Calculated properties

HSE12s gives the Ti-Cu-Ni-Pt compound Ti₈CuNi₂Pt (I4/mmm) a volume of 15 Å³/atom.

HSE06 gives neutral As on the Ga site (site 2 of 7) in As₄Ga₇P₂Sb (Cm) (42-atom cell, chemical potentials of the pure elements) (remark: doubtful: it includes the strain energy of another functional's geometry) a defect formation energy of 2.5 eV.

PBEsol gives Cu₂SSeTeZr (C2/m) a volume of 22 Å³/atom.

rVV10 predicts that a sheet of ZrGeSSe3 (Cmc21) (1 layer) has a calculated smallest direct gap of 1.151 eV.

r2SCAN+D3(BJ) gives ordered ZrS₁.₇₅Se₀.₂₅ (Cm) (remark: doubtful) a mean electron mass of 0.65 m_e.

PET-OMAD-S (machine-learned potential) gives a neutral In vacancy (site 4 of 6) in In3N2As (Cm) (36-atom cell, from the pure elements) a defect formation energy of 4.5 eV.

r2SCAN gives ordered Mo₀.₅W₀.₅Ru₂Ni₂ (Amm2) a transverse speed of sound in a polycrystal of 3.019 km/s and an elastic Debye temperature of 430.8 K.

rev-vdW-DF2 gives the (112̄0) ordered CaAuP₀.₅Sb₀.₅ surface (P3m1) (film thickness 8.9 Å) an ionization energy of 4.1 eV.

HSE06 predicts that the (110) GeMoPt₂Si₂ surface (Pmc2₁) (film thickness 9.8 Å) (remark: doubtful: it includes the strain energy of another functional's geometry) has a surface energy of 2.0 J/m2.

PBEsol gives the (100) facet of La-Pt-In compound La₂Pt₂In (P4/mbm) (film thickness 3.9 Å) (remark: doubtful) a density of states within about 0.2 eV of the Fermi level of 0.886 states/eV per atom.

PET-OMat-S (machine-learned potential) predicts that the (010) facet of Pd-Au-Sn compound Pd₂Au₃Sn₂ (C2/m) (film thickness 7.0 Å) has a surface energy of 0.9 J/m2.

MACE-MPA-0+D3(BJ) (machine-learned potential) gives NaTaOCl4 (C2/m) a volume of 23 Å³/atom.

r2SCAN gives a neutral Ni-on-Pt antisite in PtNi3Al4 (I4/mmm) (32-atom cell, from the pure elements) a defect formation energy of 0.8 eV.

HSE06 gives the (110) facet of strontium silver telluride (SrAg₂Te₂) (C2/c) (film thickness 9.7 Å) a calculated band gap of 1.8 eV.

r2SCAN predicts that Sr substituting for Ca in CaFeCoC2 (I-4m2) (1 in 5) has a lattice constant a of 3.405 Å, a lattice constant c of 10.11 Å, a mean distance from the doped site to its 22 nearest neighbours of 3.113 Å and a change in volume per atom of 1.875 %.

PBEsol predicts that Ni at the Pt position (next to 5 Al and 7 Pt) in Pt-Al compound Pt₅Al₃ (Pbam) (on 1 of 20 sublattice sites) has a substitution energy of 0.4 eV.

r2SCAN gives a neutral As vacancy defect (site 2 of 2) in As₂B₅P₂Sb (R3m) (30-atom cell, chemical potentials of the pure elements) a defect formation energy of 5.7 eV.

r2SCAN+rVV10 gives tantalum vanadium molybdenum oxide (TaVMo₂O₁₁) (R3m) a calculated smallest direct gap of 1.665 eV.

r2SCAN-L predicts that Cd substituting for Ti in C54 TiSi2 (Fddd) (1 in 12) has a density of states within about 0.4 eV of the Fermi level of 0.369 states/eV per atom.

GW (G0W0 from r2SCAN) predicts that Hg at the Zn position in Cu₂SSiTe₃Zn (Cm) (on 1 of 4 sublattice sites) has a calculated widest gap near the Fermi level of 0.661 eV and a calculated gap between filled and empty levels of 0.661 eV.

PBEsol gives the Pd-Au-Zn compound Pd₆AuZn₂ (Fmmm) a bulk modulus of 183 GPa.

HSE06 predicts that a neutral Cu vacancy defect (next to 6 In and 3 Sc) in Sc-Cu-In compound ScCuIn (P31m) (27-atom cell, chemical potentials of the pure elements) (remark: doubtful: it includes the strain energy of another functional's geometry) has a defect formation energy of 0.4 eV.

HSE06 predicts that Ti at the Sn position in calcium lanthanum tin nitride (CaLa₂SnN) (P2/m) (on 1 of 6 sublattice sites) has a density of states within about 0.4 eV of the Fermi level of 0.354 states/eV per atom, a spin polarisation near the Fermi level of -19.99 %, a net spin moment of the cell of 5.047 μB and a largest spin moment on one atom of 2.532 μB.

SOGGA predicts that a neutral Pt vacancy defect in Y-Pt-Au compound YPtAu₂ (I4̄m2) (supercell size: 36 atoms) has a density of states within about 0.4 eV of the Fermi level of 0.359 states/eV per atom.